1. ZrRh2 (Fd-3m): MACE-MPA-0 (machine-learned potential) minimum optical phonon frequency ω_min at the Γ point (imaginary modes negative) -57.70 1/cm
2. K2ZnGeCl6 (R3), -1.5% biaxial strain in the (10-10) plane: r2SCAN minimum optical phonon frequency ω_min at the Γ point (imaginary modes negative) 33.71 1/cm
3. zircon (ZrSiO₄), +3% biaxial strain in the (110) plane: PBEsol minimum optical phonon frequency ω_min at the Γ point (imaginary modes negative) 145.7 1/cm, average electronic part of the relative permittivity 4.263, zero-frequency electronic refractive index (directional average) 2.065 [experiment: unstrained ZrSiO4 (zircon, I41/amd): electronic permittivity = 3.84 (at optical frequencies, approximate), refractive index = 1.92 (at 589 nm, 293 K)]
4. ordered ZnS₀.₂₅Se₀.₅Te₀.₂₅ (Pmm2, orthorhombic), +3.6% shear strain between [100] and [010]: PET-MAD-S 1.6 (machine-learned potential) minimum optical phonon frequency ω_min at the Γ point (imaginary modes negative) 55.20 1/cm
5. ordered ZrGe₀.₂₅Sn₀.₇₅ (P-43m, cubic): PET-OMat-S (machine-learned potential) minimum optical phonon frequency ω_min at the Γ point (imaginary modes negative) -40.86 1/cm
6. Pb₃MgSe₄ (R-3m, rhombohedral): PBEsol minimum optical phonon frequency ω_min at the Γ point (imaginary modes negative) 40.65 1/cm, lattice thermal conductivity (κxx + κyy + κzz)/3 at 300 K 1.052 W/(m K), κl,avg (300 K, no isotope scattering) 1.054 W/(m K)
7. Ba2HfS2Se2 (I4/mmm): SG4 minimum optical phonon frequency ω_min at the Γ point (imaginary modes negative) 55.07 1/cm
8. ZnAlSbS (R3m, rhombohedral): PET-OMAD-S (machine-learned potential) minimum optical phonon frequency ω_min at the Γ point (imaginary modes negative) 56.97 1/cm, lattice thermal conductivity (κxx + κyy + κzz)/3 at 300 K 6.538 W/(m K), κph(300 K) perpendicular to the c axis 5.784 W/(m K), κph ∥ c at 300 K 8.048 W/(m K), κl,avg (300 K, no isotope scattering) 6.630 W/(m K)